Computed values

Si: silicon with 1 Ni, 1 P and 2 H added, and 2 Si removed, structure 2a4aca by PBEsol -> energy relative to the starting structure -0.39 eV